Calculated properties

compound  space group  system  method  remark  result
c-silicon  -  S_Si-S_Si, charge +1, spin 1/2, about D3d symmetry, nucleus: Si with 4 Si at 2.35 to 2.37 Å, 5.91 Å from the atom with the most spin, mean of 12 alike  PBEsol on HSE06 geometries  probably depends on the cell's size; sensitive to the k-mesh  N↑ − N↓ in the atom's Voronoi cell 0.006 electrons
3C-silicon carbide  F-43m, No. 216  Mg_Si, 3C polytype, charge +1, spin 3/2, about Td symmetry, nucleus: Si with 4 C at 1.86 to 1.89 Å, 1.86 Å from the atom with the most spin, mean of 12 alike  DFT-HSE06  -  N↑ − N↓ in the atom's Voronoi cell 0.003 electrons; s-orbital spin population in the atom's PAW sphere -0.003 electrons; spin-up minus spin-down p occupation in the atom's PAW sphere -0.004 electrons; Nd↑ − Nd↓ in the atom's PAW sphere 0.009 electrons
wurtzite aluminum nitride  -  Y_Al-Zr_Al, charge 0, spin 1/2, about Cs symmetry, nucleus: Y with 5 N at 2.16 to 2.93 Å, part of the defect, 3.15 Å from the atom with the most spin  DD-PBE0 on HSE06 geometries  -  N↑ − N↓ in the atom's Voronoi cell 0.097 electrons
polar orthorhombic hafnium oxide  Pca21, No. 29  Ti_Hf, charge -2, spin 1, about C1 symmetry, nucleus: Hf with 7 O at 2.06 to 2.23 Å, 3.38 Å from the atom with the most spin  PBEsol on HSE06 geometries  the electron may be partly the host's own  N↑ − N↓ in the atom's Voronoi cell 0.023 electrons
HfZrO4 (HZO)  Pc, No. 7  Sr_Hf-Sr_Hf, polar orthorhombic phase, Hf and Zr in alternate (001) planes, charge -1, spin 1/2, about C1 symmetry, nucleus: Hf with 7 O at 2.03 to 2.22 Å, 2.11 Å from the atom with the most spin  DD-PBE0 on HSE06 geometries  this charge is never the stable one  N↑ − N↓ in the atom's Voronoi cell -0.012 electrons
diamond-cubic germanium  -  Fe_i, at the measured lattice, charge +1, spin 3/2, about C3v symmetry, nucleus: Ge with 4 Ge at 2.45 to 2.53 Å and 1 Fe at 2.79 Å, 2.79 Å from the atom with the most spin, mean of 3 alike  DFT-HSE06  -  N↑ − N↓ in the atom's Voronoi cell 0.005 electrons; s-orbital spin population in the atom's PAW sphere 0.003 electrons; spin-up minus spin-down p occupation in the atom's PAW sphere 0.003 electrons
cubic yttrium oxide  Ia-3, No. 206  Hf_Y, charge 0, spin 1/2, on the Y site with 6 O at a mean 2.28 Å, about C1 symmetry, nucleus: Y with 6 O at 2.24 to 2.38 Å, 3.81 Å from the atom with the most spin  PBEsol on HSE06 geometries  -  N↑ − N↓ in the atom's Voronoi cell 0.118 electrons
zircon-type hafnium silicate  -  F_O-Va_O, charge 0, spin 1/2, about Cs symmetry, nucleus: Hf with 7 O at 2.08 to 2.27 Å, 2.98 Å from the atom with the most spin  r2SCAN on HSE06 geometries  this charge is never the stable one  N↑ − N↓ in the atom's Voronoi cell 0.055 electrons
hexagonal La2O3  P-3m1  Cr on La's site, charge -2, spin 5/2, about C1 symmetry, nucleus: La with 7 O at 2.39 to 2.76 Å, 5.4 Å from the atom with the most spin  PBEsol on HSE06 geometries  this charge is never the stable one; the ground state is unsure  N↑ − N↓ in the atom's Voronoi cell 0.006 electrons
zinc-blende gallium phosphide  F-43m, No. 216  Li_Ga, charge -1, spin 1/2, about C3v symmetry, nucleus: P with 3 Ga at 2.34 Å and 1 Li at 2.54 Å, with the most spin  r2SCAN on HSE06 geometries  -  N↑ − N↓ in the atom's Voronoi cell 0.340 electrons
B4 zinc oxide  -  vanadium atom occupying a zinc lattice site, charge +1, spin 1, about C3v symmetry, nucleus: V with 4 O at 1.91 to 1.92 Å, part of the defect and with the most spin  PBEsol on HSE06 geometries  -  N↑ − N↓ in the atom's Voronoi cell 1.668 electrons
zinc-blende SiGe  -  interstitial vanadium atom, an ordered alloy, charge +1, spin 2, about Td symmetry, nucleus: Si with 4 Ge at 2.40 Å, 4.62 Å from the atom with the most spin, mean of 12 alike  DD-PBE0 on HSE06 geometries  the ground state is unsure; a mean over unlike nuclei or directions  N↑ − N↓ in the atom's Voronoi cell 0.006 electrons
α-gallium nitride  -  As_N-Mn_Ga, charge +1, spin 3/2, about Cs symmetry, nucleus: Ga with 4 N at 1.93 to 1.95 Å, 3.29 Å from the atom with the most spin, mean of 2 alike  r2SCAN on HSE06 geometries  -  N↑ − N↓ in the atom's Voronoi cell 0.012 electrons
zinc-blende boron nitride  -  zinc on the boron site, charge 0, spin 1/2, about C3v symmetry, nucleus: B with 4 N at 1.50 to 1.58 Å, 3.19 Å from the atom with the most spin, mean of 6 alike  r2SCAN on HSE06 geometries  -  N↑ − N↓ in the atom's Voronoi cell -0.001 electrons
cubic diamond (carbon)  -  Si_C-Va_C, charge 0, spin 1, about D3d symmetry, nucleus: C with 4 C at 1.53 to 1.55 Å, 2.46 Å from the atom with the most spin, mean of 12 alike  r2SCAN on HSE06 geometries  -  N↑ − N↓ in the atom's Voronoi cell 0.019 electrons
alpha-alumina  R-3c, No. 167  Cl_O-Zr_Al, charge 0, spin 1, about C1 symmetry, nucleus: O with 3 Al at 1.82 to 1.95 Å and 1 Zr at 2.31 Å, 2.31 Å from the atom with the most spin  r2SCAN on HSE06 geometries  the ground state is unsure  N↑ − N↓ in the atom's Voronoi cell 0.041 electrons